Simulation summary

amorphous form of InGaZnO4, O atom (bonded to 1 In and 2 Ga; 3.49 Å from the defect) at an O vacancy holding one H (charge -1; as H on metal; the missing O was bonded to 2 Ga and 1 Zn; nearest metals Ga at 1.9 Å, Zn at 2.5 Å, Ga at 2.9 Å, Ga at 3.1 Å and In at 3.6 Å) | LAK on r2SCAN geometries (remark: such values missed their lab check; a learned potential made the glass; metals trap two of the electrons, and in HSE06 such forms are almost never as stable as charge +1; includes a lasting rearrangement of the glass) | ¹⁷O C_Q: 4.72 MHz
amorphous In-Ga-Zn-O (In:Ga:Zn = 3:1:1), O atom (bonded to 2 In and 2 Zn; 3.33 Å from the defect) at interstitial H (charge -1; as a hydroxyl; nearest metals In at 2.7 Å, In at 2.8 Å, In at 2.9 Å, In at 3.0 Å and Zn at 3.1 Å) | r²SCAN (remark: such values missed their lab check; a learned potential made the glass; metals trap two of the electrons, and in HSE06 such forms are almost never as stable as charge +1; includes a lasting rearrangement of the glass) | ¹⁷O C_Q: 2.22 MHz | EFG asymmetry parameter η: 0.52
amorphous In-Ga-Zn-O (In:Ga:Zn = 1:3:2), O atom (bonded to 2 Ga and 1 Zn at 1.82 to 2.02 Å), defect-free, quenched sample 2 | HSE06 on r2SCAN geometries (remark: such values missed their lab check; a learned potential made the glass) | ¹⁷O C_Q: 4.89 MHz
amorphous In-Ga-Zn-O (In:Ga:Zn = 2:1:1), O atom (bonded to 2 In and 1 Zn; 3.14 Å from the defect) at an O vacancy (charge 0; the missing O was bonded to 2 Ga and 1 Zn; nearest metals Ga at 1.4 Å, Ga at 1.5 Å, Zn at 2.1 Å, Ga at 2.8 Å and Ga at 3.7 Å) | HSE06 on r2SCAN geometries (remark: such values missed their lab check; a learned potential made the glass) | ¹⁷O C_Q: 4.80 MHz
amorphous In-Ga-Zn-O (In:Ga:Zn = 1:1:4), O atom (bonded to 3 In and 1 Zn at 2.08 to 2.27 Å), defect-free, quenched sample 3 | r2SCAN with semicore states (remark: such values missed their lab check; a learned potential made the glass; the sign means little, as η is near 1) | ¹⁷O C_Q: 2.18 MHz
amorphous In-Ga-Zn-O (In:Ga:Zn = 1:1:2), O atom (bonded to 1 In and 2 Ga at 1.84 to 2.05 Å), defect-free, quenched sample 1 | r2SCAN with semicore states (remark: such values missed their lab check; a learned potential made the glass) | ¹⁷O C_Q: 5.84 MHz
amorphous Ga-Zn-O with Ga:Zn = 1:2, O atom (bonded to 1 Ga and 3 Zn; 3.17 Å from the defect) at interstitial H (charge +1; as a hydroxyl; nearest metals Ga at 2.4 Å, Zn at 2.5 Å, Zn at 2.5 Å, Zn at 2.6 Å and Zn at 2.8 Å) | r²SCAN (remark: such values missed their lab check; a learned potential made the glass; includes a lasting rearrangement of the glass) | ¹⁷O C_Q: 1.61 MHz | EFG asymmetry parameter η: 0.75
amorphous In-Ga-Zn-O (In:Ga:Zn = 2:2:1), O atom (bonded to 3 In and 1 Zn at 2.13 to 2.25 Å), defect-free, quenched sample 5 | HSE06 on r2SCAN geometries (remark: such values missed their lab check; a learned potential made the glass) | ¹⁷O C_Q: 3.00 MHz
amorphous In-Ga-O with In:Ga = 2:1, O atom (of a hydroxyl; neighbours Ga at 1.83 Å (which has 4 O), In at 2.16 Å (6 O); H at 0.979 Å; 0.98 Å from the defect) at interstitial H (charge -1; as a hydroxyl; nearest metals Ga at 2.3 Å, In at 2.6 Å, Ga at 2.7 Å, In at 3.0 Å and Ga at 3.5 Å) | r²SCAN (remark: such values missed their lab check; a learned potential made the glass; it may ionize in a larger cell; metals trap two of the electrons, and in HSE06 such forms are almost never as stable as charge +1; includes a lasting rearrangement of the glass; the sign means little, as η is near 1) | ¹⁷O C_Q: 5.90 MHz | EFG asymmetry parameter η: 0.96